## Cd2Zn3SSe4 (C2), neutral Zn-on-Cd antisite, 40-atom cell, from the pure elements
r2SCAN+D3(BJ) results
formation energy E<sub>f</sub>: -0.2 eV

## CdHgZn<sub>2</sub>Se<sub>4</sub> (Pmm2, no. 25), neutral vacancy on the Zn sublattice (V<sub>Zn</sub>), vs. pure elements, 32 atoms/cell
LDA results
remark: doubtful: it includes the strain energy of another functional's geometry
formation energy E<sub>f</sub>: 3.2 eV

## Mg4IrPtSi2 (P-6m2), neutral Pt vacancy, 32-atom cell, from the pure elements
HSE06 results
remark: doubtful: it includes the strain energy of another functional's geometry
formation energy E<sub>f</sub>: 4.9 eV

## Cu<sub>2</sub>ZnGaTe<sub>4</sub> (I-42m, no. 121), neutral vacancy on the Cu sublattice (V<sub>Cu</sub>), vs. pure elements, 32 atoms/cell
PBEsol results
formation energy E<sub>f</sub>: 0.8 eV

## ZrRuIrAl (F-43m, no. 216), neutral vacancy on the Al sublattice (V<sub>Al</sub>), vs. pure elements, 32 atoms/cell
HSE06 results
remark: doubtful: it includes the strain energy of another functional's geometry
formation energy E<sub>f</sub>: 5.9 eV

## Hg2Zn5Te7 (I-4m2), neutral Te-on-Zn antisite (site 2 of 3), 28-atom cell, from the pure elements
PET-MAD-S 1.6 (machine-learned potential) results
formation energy E<sub>f</sub>: 2.9 eV

## WPt3 (Pmmn), neutral W-on-Pt antisite (site 2 of 2), 32-atom cell, W-rich
LDA results
remark: doubtful: it includes the strain energy of another functional's geometry
formation energy E<sub>f</sub>: 0.1 eV

## Ta<sub>2</sub>PdC (R-3m, no. 166), neutral vacancy on the C sublattice (V<sub>C</sub>), vs. pure elements, 28 atoms/cell
PET-OMat-S (machine-learned potential) results
formation energy E<sub>f</sub>: 2.3 eV

## ZnV<sub>2</sub>O<sub>4</sub> (R3m, no. 160), neutral vacancy on the Zn sublattice (v<sub>Zn</sub>) (4-fold site), vs. pure elements, 28 atoms/cell
PBEsol results
formation energy E<sub>f</sub>: 0.9 eV

## ZrNi<sub>4</sub>P<sub>2</sub> (P4<sub>2</sub>/mnm, no. 136), neutral Ni on the P site (Ni<sub>P</sub>), vs. pure elements, 28 atoms/cell
LDA results
remark: doubtful: it includes the strain energy of another functional's geometry
formation energy E<sub>f</sub>: 2.9 eV

## Y<sub>2</sub>Ir<sub>3</sub>Ga (P6<sub>3</sub>/mmc, no. 194), neutral vacancy on the Y sublattice (V<sub>Y</sub>), vs. pure elements, 36 atoms/cell
PBEsol results
formation energy E<sub>f</sub>: 3.5 eV

## SrCaIr<sub>2</sub>Si<sub>2</sub> (P4mm, no. 99), neutral Ir on the Si site (Ir<sub>Si</sub>) (site 2 of 2), vs. pure elements, 24 atoms/cell
LDA results
remark: doubtful: it includes the strain energy of another functional's geometry
formation energy E<sub>f</sub>: 2.9 eV

## Y<sub>4</sub>P<sub>3</sub>Se (I4/mmm, no. 139), neutral vacancy on the P sublattice (V<sub>P</sub>) (site 1 of 2), vs. pure elements, 32 atoms/cell
PBEsol results
formation energy E<sub>f</sub>: 3.7 eV

## MgCo (Fd-3m, no. 227), neutral Co on the Mg site (Co<sub>Mg</sub>), 24-atom simulation cell, Co-rich chemical potentials
PBEsol results
formation energy E<sub>f</sub>: 0.7 eV

## TaFeCo4 (F-43m), neutral Fe-on-Co antisite, 24-atom cell, from the pure elements
r2SCAN results
remark: doubtful
formation energy E<sub>f</sub>: -0.1 eV

## Hf<sub>2</sub>ZrNi<sub>4</sub>Si<sub>4</sub> (C2/m, no. 12), neutral Si interstitial (Si<sub>i</sub>), vs. pure elements, 33 atoms/cell
HSE06 results
remark: doubtful: it includes the strain energy of another functional's geometry
formation energy E<sub>f</sub>: 2.6 eV

## PdAu<sub>12</sub>Ag<sub>3</sub> (P4/mmm, no. 123), neutral vacancy on the Au sublattice (V<sub>Au</sub>) (site 4 of 5), vs. pure elements, 32 atoms/cell
r2SCAN results
formation energy E<sub>f</sub>: 0.7 eV

## Ga5Al3Se4S4 (P3m1), neutral Al-on-Ga antisite (site 2 of 5), 48-atom cell, from the pure elements
r2SCAN+D4 results
remark: doubtful: it includes the strain energy of another functional's geometry
formation energy E<sub>f</sub>: -0.3 eV

## YScCSe (P6<sub>3</sub>mc, no. 186), neutral vacancy on the Se sublattice (V<sub>Se</sub>), vs. pure elements, 32 atoms/cell
PBEsol results
formation energy E<sub>f</sub>: 3.7 eV

## HfTeHI (R3m), neutral I vacancy, 28-atom cell, from the pure elements
r2SCAN+D3(BJ)-ATM results
formation energy E<sub>f</sub>: 3.0 eV

## Fe<sub>3</sub>Co<sub>2</sub>Pt<sub>2</sub>Ni<sub>5</sub> (Pmm2, no. 25), neutral Co on the Pt site (Co<sub>Pt</sub>) (next to 4 Co, 4 Fe, 2 Ni and 2 Pt), vs. pure elements, 48 atoms/cell
PBEsol results
formation energy E<sub>f</sub>: 0.3 eV

## Hf3Ge (P1), neutral Hf interstitial, 32-atom cell, Ge-rich
PBEsol results
formation energy E<sub>f</sub>: 4.5 eV

## Hf<sub>2</sub>Zr<sub>4</sub>CN<sub>5</sub> (Pmmm, no. 47), neutral C on the N site (C<sub>N</sub>) (site 2 of 3), vs. pure elements, 48 atoms/cell
r2SCAN results
formation energy E<sub>f</sub>: 1.4 eV

## In2Al4P5As (P3m1), neutral Al vacancy (site 3 of 4), 48-atom cell, from the pure elements
MACE-MPA-0 (machine-learned potential) results
formation energy E<sub>f</sub>: 3.7 eV

## Ba<sub>3</sub>Hf<sub>2</sub>MoO<sub>9</sub> (P-3m1, no. 164), neutral vacancy on the O sublattice (V<sub>O</sub>) (next to 1 Hf and 1 Mo), vs. pure elements, 30 atoms/cell
PBEsol results
formation energy E<sub>f</sub>: 5.9 eV

## K<sub>2</sub>PbHfSe<sub>4</sub> (P2/m, no. 10), neutral Se interstitial (Se<sub>i</sub>), vs. pure elements, 32 atoms/cell
vdW-DF3-opt1 results
remark: doubtful: it includes the strain energy of another functional's geometry
formation energy E<sub>f</sub>: 0.6 eV

## HfSnPtSe<sub>6</sub>, neutral Se on the Pt site (Se<sub>Pt</sub>) in a sheet, vs. pure elements, 36 atoms/cell
PBEsol results
formation energy E<sub>f</sub>: 1.4 eV

## Hf<sub>2</sub>ZrS<sub>4</sub>Se<sub>2</sub> (P-3m1, no. 164), neutral Zr interstitial (Zr<sub>i</sub>), vs. pure elements, 36 atoms/cell
r2SCAN+D3(BJ) results
remark: doubtful
formation energy E<sub>f</sub>: -1.8 eV

## WMo<sub>7</sub> (R-3m, no. 166), neutral vacancy on the Mo sublattice (V<sub>Mo</sub>) (site 2 of 3), 32-atom simulation cell, Mo-rich chemical potentials
HSE06 results
remark: doubtful: it includes the strain energy of another functional's geometry
formation energy E<sub>f</sub>: 3.8 eV

## Cd<sub>5</sub>ZnS<sub>6</sub> (Pm, no. 6), neutral vacancy on the Cd sublattice (V<sub>Cd</sub>) (site 2 of 5), vs. pure elements, 24 atoms/cell
PET-OMat-S+D3(BJ) (machine-learned potential) results
formation energy E<sub>f</sub>: 4.0 eV

## In<sub>6</sub>NP<sub>3</sub>As<sub>2</sub> (Cm, no. 8), neutral vacancy on the P sublattice (V<sub>P</sub>) (site 2 of 3), vs. pure elements, 36 atoms/cell
r2SCAN results
remark: doubtful
formation energy E<sub>f</sub>: 2.1 eV

## MnIr<sub>2</sub>Co (P4/mmm, no. 123), neutral N interstitial (N<sub>i</sub>), vs. pure elements, 32 atoms/cell
LDA results
remark: doubtful: it includes the strain energy of another functional's geometry
formation energy E<sub>f</sub>: -0.8 eV